At the HISS level, an N vacancy near the interface of pseudomorphic Al0.25Ga0.75N on GaN(0001) (1.0 Å into the Al0.25Ga0.75N from interface 1, the Ga face, (0001), of GaN against Al0.25Ga0.75N, at a site bonded to 4 Ga) (remark: one site in one model; a metastable level in HSE06; the same calculation in HSE06 missed its lab check) shows a transition level above valence band of GaN (+3/+2) of 0.94 eV and a transition level above valence band of GaN (+2/+1) of 0.87 eV.
According to harmonic transition-state theory on RPBE//rev-vdW-DF2, CH2CH(a) → C2H2(a) + H(a) on CoSi(100)-Co/Si has a log10 of the forward rate constant in s⁻¹ (200 °C) of -2.6, a log10 of the forward rate constant in s⁻¹ (300 °C) of 0.2, a log10 of the forward rate constant in s⁻¹ (400 °C) of 2.1 and a log10 of the backward rate constant in s⁻¹ (300 °C, per site at unit coverages) of 7.6.
According to transition-state theory on ωB97M-V//PBE0-D3(BJ), the gas-phase reaction TeH(NEt2) → Te + HNEt2 (remark: not checked against measurements; the products need a change of spin) has a log10 of the high-pressure rate constant in s⁻¹ (200 °C) of -2.5, a log10 of the high-pressure rate constant in s⁻¹ (300 °C) of 0.3 and a log10 of the high-pressure rate constant in s⁻¹ (400 °C) of 2.2.
According to HSE06, a regular Si-Si bond with added 2 H near the interface of SiO2 on Si(001) (model 2) (located in Si, interface 1 at a distance of 1.9 Å) (remark: one site in one model; a metastable level; this method missed its lab check) has a transition level above valence band of Si (+2/+1) of 0.24 eV.
According to r2SCAN, an In atom (bonded to 5 O at 2.05 to 2.16 Å) in amorphous 4:1:1 indium-gallium-zinc oxide (sample 3, generated by quenching, no defect introduced) (remark: such values missed their lab check, which had only other elements; a learned potential made the glass) has a quadrupole coupling C_Q of ¹¹⁵In of 184 MHz and a field-gradient asymmetry η of 0.54.
According to r2SCAN, a substitutional vanadium impurity in Ge has a unpaired electrons (charge -1) of 2 and a local moment on the V atom (charge -1, in its PAW sphere) of 1.96 μB.
According to r2SCAN, a Ga atom (bonded to 4 O; 3.66 Å from the defect) at interstitial H (charge -1; as a hydroxyl; nearest metals In at 2.6 Å, In at 2.6 Å, In at 3.2 Å, Ga at 3.2 Å and In at 3.3 Å) in amorphous indium gallium oxide with an atomic In:Ga ratio of 3:1 (remark: not checked against measurements; a learned potential made the glass; it may ionize in a larger cell; metals trap two of the electrons, and in HSE06 such forms are almost never as stable as charge +1; without the cell's charged background, about 0.2 eV higher per unit of positive charge; with the core hole its sign may differ) has an initial-state Ga 1s binding-energy shift (relative to its element's mean in the defect-free film) of -0.10 eV and an initial-state Ga 1s binding-energy shift (relative to the same atom without the defect) of 0.01 eV.
According to HSE06-D3(BJ)//r2SCAN+rVV10, the reaction Ru(tmm)(CO)3 → Ru(tmm)(CO)2* + CO (Ru(tmm)(CO)3 = tricarbonyl(trimethylenemethane)ruthenium) at a full inhibitor layer of trimethoxy(propyl)silane (bound by Si(nPr)(OMe)3 + H* → SiC5H13O2* + CH4O; 2.5 per nm²), less one molecule per cell, on amorphous HfO2 with 6.7 OH/nm² (cell footprint 1.19 nm²) (remark: not checked against measurements; one patch of a glass that a learned potential made) has a transition-state energy (relative to the separated reactants) of 1.28 eV, an activation barrier (from the adsorbed state) of 2.04 eV, a shift of the transition-state energy by the inhibitor (inhibited less uninhibited surface, each at its best site) of 0.57 eV, a reaction energy (from the separated reactants to the adsorbed products) of 1.01 eV and a reaction energy (from the separated reactants to the separated products) of 1.14 eV.
According to r2SCAN on r2SCAN+rVV10 geometries, an isolated slab with 6 metal-atom layers built from bulk ferroelectric Pca21 ZrO2 in the (001) orientation (polar axis c, 1×2 cell, with 2 × (OH⁻ added on the positive face and H⁺ added on the negative face), doped with 1 Al for Zr and 1 interstitial H per 53 Å² cell, dopants in the outermost cation layer at the polarization's negative face) (remark: not checked against measurements; sensitive to the arrangement of H) has a change on doping in the vacuum-level step (polarization's positive face minus polarization's negative face) of -1.42 eV.
At the ωB97M-V/C-PCM//B3LYP-D4 level, HF-assisted hydrolysis of the Si–N bond in the silicon nitride cluster model Si(NHSiH3)2(OH)-NHSiH3 in aqueous solution (1 M etchant, 3 more waters treated explicitly, associative channel) (remark: this method missed its lab check; the change with temperature is unreliable; ωB97M-V's Si-N barriers are far below those from measured etch rates) shows a log10 of the Eyring rate per bond in s⁻¹ (80 °C, 1 mol/L of etchant) of 1.3.
According to transition-state theory on rev-vdW-DF2//r2SCAN+rVV10, ZrCl4 adsorbed on a-Si3N4 surface bearing 4.3 NH2 groups and 4.3 NH groups per nm² (cell footprint 1.16 nm²) (remark: not checked against measurements; one patch of a glass that a learned potential made; the slab has a lower form) has a Arrhenius activation energy of molecular desorption (250 °C) of 1.74 eV, a log10 of the rate constant of molecular desorption in s⁻¹ (150 °C) of -3.0, a log10 of the rate constant of molecular desorption in s⁻¹ (250 °C) of 1.0, a log10 of the rate constant of molecular desorption in s⁻¹ (350 °C) of 3.7 and a log10 of the rate constant of molecular desorption in s⁻¹ (450 °C) of 5.6.
At the LDA level, a 5-layer stack of WS2 in AbA BcB CaC BcB AbA stacking (stacking listed bottom to top, anions in uppercase) (remark: not checked against measurements) shows a valence band maximum relative to the vacuum above of -5.167 eV and a conduction band minimum relative to the vacuum above of -4.217 eV.
According to HSE06, CaNi12B6 in R-3m (r2SCAN structure) has a product ρλ of resistivity and mean free path (constant mean free path, along a) of 16.0 ×10⁻¹⁶ Ω m², a product ρλ of resistivity and mean free path (constant mean free path, along c) of 14.0 ×10⁻¹⁶ Ω m² and a product ρλ of resistivity and mean free path (constant mean free path, from the conductivity's mean over directions) of 15.2 ×10⁻¹⁶ Ω m².
According to PBEsol, a substitutional gallium impurity (GaPt) in Pt (remark: this method missed its lab check) has a change in formation energy at a hydrostatic volume change of -1.5% of -32 meV, a change in formation energy at a hydrostatic volume change of +1.5% of 26 meV, a change in formation energy at -2% biaxial strain in the (111) plane of -32 meV, a change in formation energy at +2% biaxial strain in the (111) plane of 35 meV, a change in formation energy at -1% strain under uniaxial stress along [100] of -4 meV and a change in formation energy at +1% strain under uniaxial stress along [100] of 2 meV.
At the PBEsol (partly with r2SCAN force constants) + T-matrix and Boltzmann transport level, a lithium interstitial defect (Li_i) in C in Fd-3m (q = -1, defect density 1×10²⁰ cm⁻³, RTA at 300 K, without phonon-carrier scattering) (remark: the same calculation in r2SCAN missed its lab check on dopants that give free carriers; from a small supercell, whose images affect the defect strongly) shows a phonon frequency (below which 50% of the heat is carried) of 6.1 THz and a phonon mean free path (below which 50% of the heat is carried) of 1400 nm.
At the ωB97M-V//ωB97X-D3(BJ) level, gaseous allyl (name: allyl radical) shows an adiabatic ionization energy of 8.01 eV and an adiabatic electron affinity of 0.49 eV.
At the PBE0-D3(BJ)//ωB97X-D3(BJ) level, the gas-phase dissociative electron attachment e⁻ + GeMe3(OSiMe3) → GeMe2(OSiMe3)⁻ + CH3 (remark: not checked against measurements) shows a thermochemical threshold energy at 0 K of 1.76 eV.
According to scalar-relativistic MP2, an isolated neutral C–Ge atom pair (lowest-energy state found, zero impact parameter, as a function of c.m. collision energy) (remark: not checked against measurements) has a distance of closest approach (at 1000 eV) of 0.3656 Å and a distance of closest approach (at 3000 eV) of 0.2228 Å.
According to ωB97M(2)//PBE0-D3(BJ), the gas-phase reaction SeCl(OiPr) → SeCl + OiPr (remark: not checked against measurements) has a bond dissociation enthalpy at 298 K of 246.2 kJ/mol.
At the r2SCAN+rVV10 level, monoclinic (P21/c) Hf0.5Zr0.5O2 with Y on 12.5% of the cation sites, Ge on 6.25% of the cation sites and compensating vacancies on 3.12% of the O sites (stress-free, one quasi-random Hf13Zr13Y4Ge2O62 cell) shows a density of 7.422 g/cm³ and an effective polar phonon frequency of 340 cm-1.
According to LC-ωPBE-D3(BJ)/SMD//B3LYP-D4 with no outer waters, [Sb(OH)3](aq) + C5H8O2(aq) = [Sb(C5H7O2)(OH)2](aq) + H2O (ligand, in any protonation state: acetylacetonate) (remark: not checked against measurements, and ωB97M-V/SMD's mean absolute error on binding constants is 8.1 log units) has a log10 of the equilibrium constant at 25 °C of -4.7.
According to r2SCAN ΔSCF on r2SCAN+rVV10 geometries, a Mo atom (in Cl2Mo; bonded to 2 Cl, and to 4 W of the surface) of reacted MoOCl4 (split into Cl2Mo (on W), O (on W) and 2 × Cl (on W)) on bare W(110) (coverage 0.88 per nm²) (remark: its lab check passed, but had no case like this; its calibration, in a metal, may not carry over; other products may be lower; less sure for a transition metal in a compound) has a core-level Mo 3d5/2 binding energy (from the Fermi level, calibrated to one measured line) of 227.50 eV.
At the RPBE//r2SCAN+rVV10 level, the reaction Zr* + F* + CH4(g) → Zr(CH3)* + HF(g) at a top Zr atom (originally bonded to 6 F) on β-ZrF4 (-111) surface (simulation cell with a 1.80 nm² cross-section parallel to the surface) (remark: not checked against measurements) shows a reaction energy of the ligand's uptake of 2.54 eV.
At the r2SCAN+rVV10 on r2SCAN geometries level, the recoil ejection of SiH from the surface of Si(110), with one H on each top Si atom (kick 50° from the outward normal at a random open azimuth to the group SiH as a whole, which has 3 Si-Si bonds to the surface and whose Si lies 1.22 Å below the highest atom, 1.25 nm² cell at 0 K) (remark: the same calculation in r2SCAN missed its lab check on differences between elements' cohesive energies) shows a frozen-atom removal energy (to take neutral SiH far away with every atom frozen) of 7.47 eV.
At the r2SCAN+rVV10 level, the reaction Hf(hfac)3* + F* + Hhfac(g) → Hf(hfac)4* + HF(g) at a top Hf atom (originally bonded to 6 F) on HfF4 (100) (simulation cell with a 1.52 nm² cross-section parallel to the surface) (remark: not checked against measurements; a state may be metastable; crowded by its periodic images) shows a reaction energy of the ligand's uptake of 1.76 eV.
According to PBE0-D3(BJ)/SMD//B3LYP-D4, aqueous Si-Ge oxidation by CH3CO3H (SiGe cluster model: SiH(GeH3)2-GeH3) (1 M etchant, +3 explicit H2O, multi-step oxidation) (remark: this method missed its lab check) has a Gibbs energy of the reactant complex relative to the separated reactants (25 °C) of 21.8 kJ/mol, a Gibbs energy of the first transition state relative to the separated reactants (Si-O forms and 2 H transfers, 25 °C) of 92.9 kJ/mol, a Gibbs energy of the intermediate relative to the separated reactants (adduct, 25 °C) of 91.5 kJ/mol, a Gibbs energy of the second transition state relative to the separated reactants (Ge-O forms, Si-Ge breaks, O-O breaks and 2 H transfers, 25 °C) of 106.7 kJ/mol and a Gibbs energy of the product complex relative to the separated reactants (25 °C) of -370.3 kJ/mol.
According to ωB97M-V/SMD//B3LYP-D4 with no outer waters, the [Cr(C2H8N2)(H2O)4]3+ cation in aqueous media (octahedral, quartet, ligand bound by 2 amine N; ligand, in any protonation state: ethylenediamine) has a HOMO energy of -11.980 eV, a LUMO energy (may be a diffuse state) of -0.219 eV, a continuum solvation energy of -1864.9 kJ/mol and a dipole moment (about the center of mass) of 6.40 D.
At the PBE0-D3(BJ) level, the gas-phase reaction SiF2(CH3)2 → SiF2CH2 + CH4 (remark: the same calculation in ωB97M-V missed its lab check on main-group barriers) shows an activation enthalpy at 298 K (one step) of 373.5 kJ/mol and an activation entropy at 298 K and 1 bar (one step) of 7 J/(mol K).
At the transition-state theory on r2SCAN+rVV10 level, (cyclopentadienyl)tris(dimethylamido)hafnium adsorbed on a full inhibitor layer of aniline (bound by aniline → C6H6N* + ½ H2; 1.9 per nm²), less one molecule per cell, on clean Ru(0001) (10 Pa gas pressure, 1.57 nm² cell) (remark: not checked against measurements; with estimated vibrations) shows a log10 of the equilibrium fractional coverage by the intact molecule, ignoring reactions (250 °C) of 0.0.
According to RPBE on rescaled rev-vdW-DF2 geometries, N substituting for one Cu atom at a depth of 1.8 Å in Cu(100) (N shifts off the site during geometry optimization) (remark: the same calculation in rev-vdW-DF2 missed its lab check on pure metals) has a substitution energy (N taken from gaseous NH3 minus 3/2 H2, Cu returned to solid Cu) of 2.41 eV and a segregation energy (from the like site 5.4 Å deep, negative if this site is favored) of -1.35 eV.
At the optB88-vdW//rev-vdW-DF2 level, CNH2 adsorbed on Si-terminated C49-TiSi2(021) (axes a < c < b) (remark: the same calculation in rev-vdW-DF2 missed its lab check) shows a formation energy (against CH4(g), NH3(g) and H2(g)) of 1.46 eV.
According to DD-r2SCAN, oxygen-site arsenic (AsO) in alpha-quartz SiO2 in P3_221 (spin state with total moment 0 μB for defect charge +3 and 1 μB for defect charge +2) (remark: it has rearranged away from the named sites; an unsure charge correction; a lower state was found) has a mass-weighted displacement ΔQ between the charge states (+3/+2) of 6.51 amu^½ Å and a largest displacement of an atom between the charge states (+3/+2) of 0.61 Å.